Calculated properties

H2O uptake by the [Ge(C2H3O2)(OH)4]⁻ anion in aqueous solution yielding the [Ge(C2H3O2)(OH)5]²⁻ dianion and H⁺, ligand, in any protonation state: acetate
functional: ωB97M-V/SMD//B3LYP-D4 with 12 explicit outer waters plus a DLPNO-CCSD(T) correction found without them
remark: the same calculation in ωB97M-V/SMD missed its lab check; the method's mean absolute error on like measurements is 1.9 log units
pKa at 25 °C: 13.4

acid dissociation [Nb(C6H6O7)(OH)3] ⇌ [Nb(C6H5O7)(OH)3]⁻ + H⁺ in water, ligand, in any protonation state: citrate
functional: r²SCAN-D4/SMD//B3LYP-D4 with no outer waters and a literature proton hydration energy
remark: the same calculation in ωB97M-V/SMD missed its lab check; the method's mean absolute error on like measurements is 4.0 log units
pKa at 25 °C: -1.6

dissociation of aqueous [Co(NH2OH)(H2O)5]²⁺ into [Co(NH2OH)(OH)(H2O)4]⁺ and H⁺, ligand, in any protonation state: hydroxylamine
functional: ωB97M-V/SMD//B3LYP-D4 with 12 explicit outer waters
remark: this method missed its lab check; the method's mean absolute error on like measurements is 1.6 log units
pKa at 25 °C: 7.1
standard Gibbs energy of reaction at 25 °C: 40.7 kJ/mol

the aqueous equilibrium [NbF4(OH)(H2O)] ⇌ [NbOF4(H2O)]⁻ + H⁺
functional: DLPNO-CCSD(T)/CBS//B3LYP-D4 plus ωB97M-V/SMD solvation with no outer waters and a literature proton hydration energy
remark: the same calculation in ωB97M-V/SMD missed its lab check; the method's mean absolute error on like measurements is 4.4 log units
pKa at 25 °C: -9.7